Simulation summary

When rhombohedral CaGa2As2 in R-3m is calculated with r2SCAN+rVV10, the theoretical density is 4.83 g/cc, the E_compound − E_competing phases is -22 meV/atom and the cohesive energy is 3.65 eV/atom. Measurements on CaGa2As2 (trigonal) find a density of 4.793 g/cm³ (200 K, calculated from X-ray cell).

We ran HSE06, on the structure from r2SCAN+rVV10, of the electrons alone, at long wavelengths on tetragonal BaLa2S4 in I-42d and found that its index of refraction calculated with HSE06 is 2.505 and its HSE06 birefringence is 0.026.

When monoclinic Na2Al2O(BO3)2 in C2 is calculated with DFT (r2SCAN), the theoretical density is 2.52 g/cc, the E_compound − E_competing phases is 12 meV/atom and the cohesive energy is 5.97 eV/atom. As measured, Na2Al2O(BO3)2 (trigonal, P-31c) has a density of 2.532 g/cm³ (powder, calculated from X-ray cell, X-ray Rietveld refinement).

We ran Boltzmann equation in PET-MAD, on a structure that the potential relaxed and DFT didn't on tetragonal HfF4 in I41/amd (temperature: 300) and found that its average phonon thermal conductivity at 300 K from Boltzmann transport with an ML potential is 3.35 W/m-K, its maximum directional lattice thermal conductivity κ_lat at T = 300 K (BTE with MLIP force constants) is 3.87 W/m-K, its MLIP-BTE phonon thermal conductivity at 300 K, minimised over all directions is 2.31 W/m-K, its MLIP-based Boltzmann-transport lattice thermal conductivity anisotropy (highest/lowest direction) at 300 K is 1.68, its mean phonon thermal conductivity κ_ph at 300 K for isotopically pure material (Boltzmann transport, machine-learned force field) is 3.36 W/m-K and its average fractional linewidth Γ/ω at T = 300 K from the phonon BTE with an ML potential is 4.4 %.

When cubic MgZrRh2 in Fm-3m is calculated with DFT-PBEsol, the room-temperature resistivity is 10 micro-ohm cm.

We ran an independent-particle absorption spectrum (r2SCAN+rVV10, shifted to HSE06's gap) on GeSe in Cmc21 and found that its birefringence value (Δn) at λ = 589 nm is 0.353, its real refractive index (589 nm) is 4.38 and its theoretical offset of the absorption edge above E_g is 0.46 eV. Experimentally, GeSe (Pnma) has a refractive index of 4.25 (at 589 nm).

We ran r2SCAN+rVV10 on hexagonal Ta3Te3Se in P63/m (no spin) and found that its volume is 24 A^3/atom.

When orthorhombic WTcIr2 in Pmm2 (compare: structure) is calculated with DFT-PBEsol, the V_PBEsol is 14.30 A^3/atom and the E_form at the PBEsol level is -0.345 eV/atom.

When monoclinic TlBiF4 in P21/m is calculated with r2SCAN+rVV10, the theoretical bandgap energy is 4.1 eV.

When cubic RhIrBeSi in F-43m is calculated with DFT-PBEsol, the theoretical density is 11.89 g/cc and the N(E_F) is 0.35 per eV per atom.

When tetragonal Cs2AlH5 in I4mm is calculated with at 0 K, r2SCAN, the largest component of the clamped Pockels tensor is 3.36 pm/V, the maximum clamped electro-optic figure of merit n³r is 16.7 pm/V and the best-direction ratio of clamped n³r to the dielectric constant along the field is 2.39 pm/V.

When trigonal Li5Cu2Ge2 in P-3m1 is calculated with DFT (r2SCAN), the heat of formation is -0.3 eV/atom.

When rhombohedral ZnCN2 in R3m is calculated with r2SCAN, static, by perturbation theory, the static powder d_eff is 2.54 pm/V and the largest static nonlinear optical coefficient d for parallel polarisations is 4.69 pm/V.

When rhombohedral YNiGa4Ge2 in R-3m is calculated with r2SCAN+rVV10, from the optical spectrum, the ħω_p (Drude) is 3.81 eV.

We ran r2SCAN+rVV10 on hexagonal CaCuSi in P63/mmc and found that its plasma energy (minimum over polarisation directions) is 2.34 eV, its solar absorptivity of a planar surface is 39 %, its −Re(ε)/Im(ε) at a wavelength of 633 nm is 0.70, its spectral reflectance at 633 nm is 61 %, its T_vis (daylight, 10 nm thick film) is 39 % and its 633 nm reflectivity contrast between light polarizations is 44 points.

When orthorhombic CaIrSi2 in Cmcm is calculated with PBEsol with the coupling to phonons, the Sommerfeld coefficient is 6.71 mJ/(mol K²).

We ran DFT (r2SCAN) on tetragonal ThCO4 in I41/amd and found that its volume is 12 A^3/atom.

When tetragonal RbK4BH4 in P-4m2 is calculated with DFT-PBEsol, the theoretical density is 1.17 g/cc and the N(E_F) is 0.35 per eV per atom.

When monoclinic SrAl(HF2)F4 in C2 is calculated with DFT (r2SCAN), the heat of formation is -3.5 eV/atom.

When orthorhombic KH2BrCl2 in Imm2 is calculated with r2SCAN+rVV10, the magnetic moment per atom is 0.0 μ_B/atom.

We ran an independent-particle absorption spectrum (r2SCAN, shifted to HSE06's gap) on SbI2F in Imm2 and found that its IPA optical dielectric constant is 6.43, its Abbe no. is 4.7 and its theoretical offset of the absorption edge above E_g is 0.16 eV.

When orthorhombic BaCuInS3 in Cmcm is calculated with hybrid DFT (HSE06), the theoretical minimum vertical gap between the valence and conduction bands is 1.44 eV.

We ran DFT (r2SCAN) on TlPaO3 in Pm-3m and found that its magnetic moment per atom is 0.0 μ_B/atom.

When tetragonal LiRuP in P4/nmm is calculated with DFT-PBEsol, the electrical resistivity of a square nanowire 8 nm wide at 300 K is 30.3 micro-ohm cm.

We ran DFT (r2SCAN) on trigonal ScNb3S8 in P-3m1 and found that its width of the transparency window above the lowest plasmon is 0.00 eV, its width of the photon-energy interval showing hyperbolic behaviour is 0.71 eV, its chroma is 4, its lightness index L* is 64, its CIELAB red–green component is -1 and its color coordinate b* is 4.

We ran DFT (r2SCAN) on tetragonal ZrS in I41md and found that its magnetic moment per atom is 0.0 μ_B/atom.

We ran r2SCAN+rVV10 on rhombohedral CsIF2 in R-3m and found that its volume is 31 A^3/atom.

When post-aragonite SrCO3 is calculated with DFT (r2SCAN), the theoretical bandgap energy is 5.3 eV.

We ran an optimally tuned hybrid with spin-orbit coupling on tetragonal NaYCr2O8 in I-4m2 and found that its theoretical bandgap energy is 4.2 eV.

When orthorhombic MgIrP in Pmc21 is calculated with DFT (r2SCAN), the heat of formation is -0.7 eV/atom.

When hexagonal LaF3 in P63cm is calculated with hybrid DFT (HSE06), the theoretical minimum vertical gap between the valence and conduction bands is 9.78 eV. Experimentally, LaF3 (P-3c1) has a band gap of 10.0 eV (approximate).

We ran hybrid DFT (HSE06) on hexagonal LiMoN2H3 in P-6m2 and found that its theoretical bandgap energy is 2.4 eV.